formula; system; theory; E_⊥(S) at t = 9.9 fs [eV]; E_⊥(S) at t = 22.65 fs [eV]; E_⊥(S) at t = 41.25 fs [eV]; E_⊥(S) at t = 66.42 fs [eV]; E_⊥(S) at t = 108.89 fs [eV]
surface obtained by adding 4.6 S atoms per nm² to bare Cu(111); recoil ejection of S from the surface, outermost surface S, 3-fold coordinated to Cu, one run after a 4.938 eV kick straight out along the normal, lateral cell area 0.66 nm², 0 K; r2SCAN molecular dynamics; 3.82; 1.99; 0.87; 0.39; 0.14